Computed values

HSE predicts that a substitutional rhodium impurity at the calcium site in fluorite CaF2 has a dNN(Rh–F) at q = -1 of 2.43 Å, an off-center displacement of Rh (charge state -1) of 0.00 Å, a dNN(Rh–F) at q = -2 of 2.26 Å, an off-center displacement of Rh (charge state -2) of 1.26 Å, a dNN(Rh–F) at q = -3 of 2.06 Å and an off-center displacement of Rh (charge state -3) of 1.29 Å. r2SCAN+rVV10 predicts that a wurtzite-phase Ga0.67Sc0.33N (0001) layer between two grounded V-terminated VN (111) contacts (film 8 cation layers thick, zigzag-chain ordering of the rarer cation, NaCl-type VN coherently strained to the film, monodomain, layers numbered from the interface at the tail of P) (remark: not checked against measurements; an interface reacted) has a Fermi-level density of states of cation layer 1 of 0.084 per eV per cation, a Fermi-level density of states of cation layer 2 of 0.021 per eV per cation, a Fermi-level density of states of cation layer 3 of 0.0024 per eV per cation, a Fermi-level density of states of cation layer 4 of 0.00076 per eV per cation, a Fermi-level density of states of cation layer 5 of 0.0016 per eV per cation and a Fermi-level density of states of cation layer 6 of 0.017 per eV per cation. r2SCAN+rVV10 predicts that an S atom (bonded to 4 Mo of the surface) of adsorbed atomic S on clean Mo(110) (at a coverage of 0.89/nm²) has a length of the shortest bond from sulfur to surface molybdenum of 2.39 Å, a longest adsorbate–surface S–Mo bond of 2.75 Å and a z coordinate relative to the highest non-hydrogen atom of the slab without adsorbate of 1.7 Å. GGA-PBEsol gives a (001) superlattice of perovskite BaTiO3 and BaSnO3 (1 and 1 cation planes in turn, stress-free, space group Amm2) (remark: not checked against measurements) a lowest Γ-point optical phonon frequency (40-atom cell, no LO-TO splitting) of 57 cm^-1 and a highest zone-centre optical phonon frequency in the 40-atom cell without LO-TO splitting of 763 cm^-1. HSE predicts that a substitutional niobium impurity at the gallium site in wurtzite GaN (charge +1, spin 1/2, about C1 symmetry, nucleus: Ga with 4 N at 1.93 to 1.98 Å, 3.16 Å from the atom with the most spin) (remark: the isotropic part lacks core polarization) has an isotropic hf interaction constant a of ⁶⁹Ga of 79.0 MHz and a Ga-69 dipolar hyperfine constant A_dip (A∥ = A_iso + 2A_dip) of 2.79 MHz. r²SCAN predicts that (11-21) cleavage of hexagonal Si3N4 (P63/m, #176) (β-Si3N4-type structure, cleaved across a 0.52 Å interplanar gap, Si-terminated on both faces) (remark: on a k-mesh that may miss the band edges) has a calculated bandgap at a rigid opening displacement of 0.15 Å of 4.88 eV, a calculated bandgap at a rigid opening displacement of 0.3 Å of 4.54 eV, a calculated bandgap at a rigid opening displacement of 0.45 Å of 4.03 eV, a calculated bandgap at a rigid opening displacement of 0.56 Å of 3.58 eV, a calculated bandgap at a rigid opening displacement of 0.6 Å of 3.40 eV and a calculated bandgap at a rigid opening displacement of 0.8 Å of 2.28 eV. r2SCAN+rVV10 gives the band of the umbrella of CH3 bonded to Si (3 modes per cell) at the reacting site after the step Ge-H* + SiMe3(NMe2) → Ge-SiMe3* + HNMe2 on (111) face of germanium with one hydrogen atom chemisorbed on each outermost atom (in-plane cell area of 1.2 nm²) (remark: not checked against measurements; the product may have lower forms) an IIR per cell (E ⊥ surface) of 1.9 km/mol. RPBE at r2SCAN's lattice predicts that Be on Si's site next to interstitial O in 4H-SiC (P63mc) (4H polytype, charge -1, Cs symmetry) has a d(O–C) at the defect of 1.367 Å and a d(Be–O) at the defect of 1.771 Å. r2SCAN ΔSCF on r2SCAN+rVV10 geometries predicts that an F atom (bonded to C, and to La of the surface) of intact adsorbed hexafluoroacetylacetone (enol) on bare hexagonal La2O3(0001) surface (at a coverage of 0.83/nm²) (remark: not checked against measurements) has an initial-state part of the F 1s shift (relative to F bonded to C in gaseous Hhfac, a mean over 3 such atoms) of -0.45 eV. optB88-vdW on rev-vdW-DF2 geometries predicts that an ordered monolayer of the amine C4H11N (R-NH2 → RNH2*, R = butyl) on clean Ni(111) (grafting density 3.85 molecules/nm², 1 per simulation cell) (remark: this kind of calculation missed its lab check; such changes were mostly too negative; noisy by about 0.05 eV) has a ΔWF upon coating of -2.77 eV. r2SCAN with HSE06 band edges gives a substitutional rhenium impurity at the scandium site in cubic Sc2O3 (Ia-3, #206) (Wyckoff site 8a, coordination number 6 with O ligands, mean distance 2.12 Å, optimal growth conditions for this dopant, elemental-referenced chemical potentials 0 eV (Re) and -5.96 eV (Sc)) (remark: not checked against measurements) a ΔHf (EF = E_VBM + Eg/2) of 0.48 eV. HSE gives the chlorine-germanium pair (Cl_i–Ge_Si) in diamond cubic Si (Fd-3m, #227) (total spin moment of 0 μB in the +1 charge state and 1 μB in the 0 charge state) (remark: the pair isn't bound at some charges; depends on the cell's size) a ΔQ (+1/0) of 1.20 amu^½ Å and a largest atom displacement on changing charge state, +1/0 of 0.16 Å. optB86b-vdW on r2SCAN geometries predicts that iridium diffusing by the vacancy mechanism in hexagonal HfB2 (P6/mmm, #191) (Hf sublattice, paired with V_Hf, rich limits at the elemental references or the onset of spontaneous vacancy formation, other compounds not considered) (remark: the same calculation in r2SCAN missed its lab check; may not be converged with the cell's size; diffusion in real samples may be far faster) has an activation energy of diffusion with equilibrium vacancies, Hf-rich of 9.14 eV and an activation energy of diffusion with equilibrium vacancies, B-rich of 6.02 eV. r2SCAN+rVV10 predicts that the etch reaction SnF4(s) + 3 H2(g) → SnH3F(g) + 3 HF(g) of SnF4 in its bulk form (I4/mmm) has a ΔE_rxn per atom removed (overall reaction) of 3.23 eV. r²SCAN predicts that a Zn atom (bonded to 4 O at 1.92 to 2.04 Å) in amorphous InGaZnO4 (cooled at 3 K/ps) (defect-free, quenched sample 6) (remark: such values missed their lab check; a learned potential made the glass) has a ⁶⁷Zn quadrupolar coupling constant C_Q of 16.9 MHz and an asymmetry ηQ of the quadrupole coupling tensor of 0.12. TASK on r2SCAN geometries gives InGaZnO4 (space group R3m) with 4% Zr substitution on the In sublattice (4.9×10²⁰ cm⁻³) (Ga and Zn on separate crystal planes, periodically arranged neutral dopants, cell fixed to the undoped r2SCAN one, spin-orbit interaction omitted) (remark: the same calculation in HSE06 missed its lab check) an optical bandgap increase with EF raised rigidly in the undoped host bands to give the same electron count of 0.721 eV, a m*e,opt of the undoped host in the RBA at matched carrier density of 0.369 m0 and a bare plasma energy for the same number of electrons in the rigid bands of the undoped host of 1.35 eV. transition-state theory on r2SCAN+rVV10 gives the reaction CoCp(CO)2 → Co(C5H5)(CO)* + CO (neutral ligand's displacement) on hydroxylated monoclinic HfO2(-111), with 2.3 terminal OH and 2.3 bridging OH per nm² (1.31 nm² cell) (remark: not checked against measurements; a spin crossing wasn't calculated; its electronic state is in doubt; the barrier may be largely the molecule's release from another site; the products lie above the transition state) a log10 of the gas-surface reaction rate in s⁻¹ per free site at a reactant gas pressure of 1 Torr and 100 °C of -4.3, a log10 of the gas-surface reaction rate in s⁻¹ per free site at a reactant gas pressure of 1 Torr and 200 °C of -3.2, a log10 of the gas-surface reaction rate in s⁻¹ per free site at a reactant gas pressure of 1 Torr and 300 °C of -2.5, a log10 of the gas-surface reaction rate in s⁻¹ per free site at a reactant gas pressure of 1 Torr and 400 °C of -2.0, a base-10 logarithm of the rate constant (s⁻¹) at 100 °C, with the adsorbed state as the initial state of -4.0 and a base-10 logarithm of the rate constant (s⁻¹) at 200 °C, with the adsorbed state as the initial state of -0.2. r2SCAN+rVV10 gives wurtzite AlN with Ca on 8.33% of the cation sites and Ti on 8.33% of the cation sites ((0001) film at +1% biaxial strain, one quasi-random Al40Ca4Ti4N48 cell, lowest unconstrained path found for polarization reversal in 48 formula units) (remark: not checked against measurements) a ferroelectric switching barrier of 69.8 meV per formula unit. B3LYP-D4/C-PCM with no outer waters predicts that the uncharged aqueous species [Fe(C2H3O2)2(H2O)4] (octahedral, quintet, ligand bound by 2 carboxyl O; ligand, in any protonation state: acetate) has a highest vibrational wavenumber in the harmonic approximation of 3835 cm^-1. HSE06 ΔSCF on r2SCAN geometries predicts that an In atom (neighbours O at 2.05, 2.15, 2.35 and 2.47 Å; H at 1.69 Å; nearest metal Ga at 3.12 Å; 1.69 Å from the defect) at an O vacancy holding one H (charge -1; as H on metal; the missing O was bonded to 2 In and 2 Ga; nearest metals Ga at 1.6 Å, Ga at 1.7 Å, In at 2.5 Å, In at 2.9 Å and In at 3.5 Å) in a-InGaZnO (In:Ga:Zn = 3:2:1) (remark: not checked against measurements; a learned potential made the glass; metals trap two of the electrons, and in HSE06 such forms are almost never as stable as charge +1; includes a lasting rearrangement of the glass; without the cell's charged background, about 0.2 eV higher per unit of positive charge) has an In 3d core-level shift (CLS) from the mean In binding energy in the pristine film of -0.11 eV. optB86b-vdW gives a bilayer of α-In2Se3-type In2S3 (fourfold side down) on α-In2Se3-type In2S3 (fourfold side up) sliding from AcBbA BaAcB to AcBbA CbBaC stacking (stacking written from the bottom layer up, anion sites capitalized) (remark: not checked against measurements; a layer's own planes slip at some shifts, so it may keep its form only by symmetry; this method probably binds layers somewhat too strongly) an interlayer binding energy (in AcBbA CbBaC stacking) of 19.02 meV/Å². rev-vdW-DF2 predicts that the reaction TiCp2* → Ti(Cp)* + (Cp)* on Si/Ti-terminated C54-TiSi2(131) (axes a < b < c) (remark: this method missed its lab check; an adsorbate's ring lies on the surface, and has nearly left its metal) has a transition-state energy relative to the adsorbed reactant of 0.74 eV. r2SCAN+rVV10//rev-vdW-DF2 gives the reaction Ru(tmm)(CO)3(g) + Al(CH3)3(g) → RuAl(s) + 2 CH3CCH(g) + 3 CO(g) + 3/2 H2(g) + CH4(g) (tmm: trimethylenemethane) (remark: this method missed its lab check, putting depositions too far uphill) an electronic energy change of the reaction, ΔE of 4.71 eV, a reaction free energy at 200 °C with each gas at 1 bar of 0.69 eV, a reaction free energy at 300 °C with each gas at 1 bar of -0.04 eV and a reaction free energy at 400 °C with each gas at 1 bar of -0.77 eV. LAK with a full core hole on r2SCAN geometries predicts that an O atom (neighbours Ga at 1.90 Å (which has 4 O), Zn at 1.99 Å (5 O), Ga at 2.00 Å (3 O); 2.53 Å from the defect) at an O vacancy (charge 0; the missing O was bonded to 3 Ga; nearest metals Ga at 2.2 Å, Ga at 2.3 Å, Ga at 2.3 Å, Zn at 2.8 Å and Ga at 3.1 Å) in a-InGaZnO (In:Ga:Zn = 1:4:1) (1 eV broadening, energies calibrated against the measured ZnO peak) (remark: not checked against measurements; a learned potential made the glass; includes a lasting rearrangement of the glass) has a X-ray absorption cross-section σ at O K-edge peak 1 of 3 of 1.39 Mb, an oxygen K-edge photoabsorption cross section at peak 2 of 3 of 0.64 Mb and a maximum cross-section of the 3rd of 3 peaks in the O K-edge absorption spectrum of 0.64 Mb.